Calculated properties

When CoSiTa (Pnma) is calculated with r²SCAN, the D_calc is 11.38 g cm⁻³, the formation energy with respect to competing phases is -119 meV atom⁻¹, the crystal binding energy relative to isolated atoms is 6.46 eV per atom and the N(EF) is 0.22 per eV per atom. We ran the study of adsorption in the RPA (on RPBE's orbitals and structures) on the (1 1 0) surface of CHfNZr (P4/mmm) (sites: 2) and found that its energy of on-top CO relative to the most favourable alternative site in the random-phase approximation is -0.08 eV. We ran r2SCAN+D4 on SSb (P-3m1) and found that its D_calc is 4.90 g cm⁻³, its formation energy with respect to competing phases is 81 meV atom⁻¹ and its N(EF) is 0.04 per eV per atom. When Lu2MgS4 (Fd-3m) is calculated with r2SCAN+U, scaled to measurement, the photoluminescence (PL) emission energy of divalent manganese from r2SCAN with a Hubbard U correction is 2.48 eV. We ran r²SCAN on the (1 0 0) surface of NTi and found that its molecular H2 adsorption energy (DFT, r2SCAN) is -0.09 eV. We ran r²SCAN on the (0 3 2) surface of As2CaPd2 (Pccn) and found that its vacuum work function is 4.05 eV. We ran r²SCAN on CsGaSe2 (I-42d) and found that its magnetic moment is 0.00 Bohr magnetons per atom. When As4BaRh4Sr (Cmmm) is calculated with r²SCAN, the D_calc is 7.50 g cm⁻³, the formation energy with respect to competing phases is 7 meV atom⁻¹, the crystal binding energy relative to isolated atoms is 4.61 eV per atom and the N(EF) is 0.65 per eV per atom. We ran r2SCAN+rVV10 on CF6O2Te (R-3) and found that its calculated minimum direct energy gap is 4.20 eV. We ran r2SCAN+rVV10 on As2HgSn (I-42d) and found that its ΔHf is -0.04 eV per atom. We ran r²SCAN on CdGa16Y7 (P6/mmm) and found that its magnetic moment is 0.00 Bohr magnetons per atom. We ran r2SCAN+rVV10 on As4CdGa2Si (I-42m) and found that its D_calc is 5.21 g cm⁻³ and its crystal binding energy relative to isolated atoms is 3.36 eV per atom.